Computed values

Task: estimate the PBEsol+DMFT result for MnSn2 (space group #140).
Answer: largest persistent d-electron local moment in the paramagnet 2.183 μ_B and maximum instantaneous local moment of a d shell 2.761 μ_B

Q: What does PBEsol+DMFT give for the (001) surface of MnCo4Ge6 (space group I-42m) (8.5 Å film)?
A: The largest persistent d-electron local moment in the paramagnet is 4.052 μ_B and the maximum instantaneous local moment of a d shell is 4.129 μ_B.

Q: What does PBEsol+DMFT give for the point defect Nb_{Hf} in HfZr2SnSe8 (space group #164) (1 in 4)?
A: The largest persistent d-electron local moment in the paramagnet is 0.455 μ_B and the maximum instantaneous local moment of a d shell is 1.717 μ_B.

Task: estimate the PBEsol+DMFT result for a neutral Fe vacancy (site 1 of 3) in Fe4Ir2GaGe (space group P-4m2) (32-atom cell).
Answer: largest persistent d-electron local moment in the paramagnet 2.554 μ_B and maximum instantaneous local moment of a d shell 2.768 μ_B

Q: What does PBEsol+DMFT give for W7Mo (space group #229)?
A: The largest persistent d-electron local moment in the paramagnet is 0.072 μ_B and the maximum instantaneous local moment of a d shell is 1.712 μ_B.

Q: What does PBEsol+DMFT give for the point defect Cl_{O} in SrRu2O6 (space group #162) (1 in 18)?
A: The largest persistent d-electron local moment in the paramagnet is 2.151 μ_B and the maximum instantaneous local moment of a d shell is 2.523 μ_B.

Task: estimate the PBEsol+DMFT result for MnZnF4 (space group #14) (remark: not the ground state).
Answer: largest persistent d-electron local moment in the paramagnet 4.922 μ_B and maximum instantaneous local moment of a d shell 4.929 μ_B

Task: estimate the PBEsol+DMFT result for Ni2Ge (space group #194).
Answer: largest persistent d-electron local moment in the paramagnet 0.090 μ_B and maximum instantaneous local moment of a d shell 0.995 μ_B

Q: What does PBEsol+DMFT give for the neutral point defect v_{Fe} in NaFeAlH6 (space group #149) (72-atom cell) (remark: doubtful: the result may have an error that comes from the set-up or the analysis)?
A: The largest persistent d-electron local moment in the paramagnet is 0.028 μ_B and the maximum instantaneous local moment of a d shell is 1.286 μ_B.

Task: estimate the PBEsol+DMFT result for NaRhSe2 (space group #166).
Answer: largest persistent d-electron local moment in the paramagnet 0.016 μ_B and maximum instantaneous local moment of a d shell 1.162 μ_B

Q: What does PBEsol+DMFT give for the point defect Mn_{Ru} (site 1 of 2) in RuCu3O6 (space group #148) (1 in 4)?
A: The largest persistent d-electron local moment in the paramagnet is 2.841 μ_B and the maximum instantaneous local moment of a d shell is 3.082 μ_B.

Task: estimate the PBEsol+DMFT result for Ba3MnN3(0001) surface (space group #176) (13.6 Å film).
Answer: largest persistent d-electron local moment in the paramagnet 1.856 μ_B and maximum instantaneous local moment of a d shell 2.339 μ_B

Q: What does PBEsol+DMFT give for TiMo2CrN4 (space group #8)?
A: The largest persistent d-electron local moment in the paramagnet is 1.226 μ_B and the maximum instantaneous local moment of a d shell is 2.167 μ_B.

Q: What does PBEsol+DMFT give for Mn2AuN(11-20) surface (space group #166) (4.3 Å film)?
A: The largest persistent d-electron local moment in the paramagnet is 3.709 μ_B and the maximum instantaneous local moment of a d shell is 3.862 μ_B.

Task: estimate the PBEsol+DMFT result for Hg substituting for In (12-fold site) in LaMnIn5 (space group P4/mmm) (1 in 20).
Answer: largest persistent d-electron local moment in the paramagnet 2.976 μ_B and maximum instantaneous local moment of a d shell 3.241 μ_B

Task: estimate the PBEsol+DMFT result for Mo3RuN4 (space group #187).
Answer: largest persistent d-electron local moment in the paramagnet 0.250 μ_B and maximum instantaneous local moment of a d shell 1.682 μ_B